{"compound": "KBaAs", "space_group": "P63/mmc", "method": "r2SCAN+rVV10", "ΔE_f [eV per atom]": -1.01}
{"compound": "WRu2Zn", "space_group": "Fm-3m, No. 225", "method": "DFT-r2SCAN", "ΔE_f [eV per atom]": -0.17}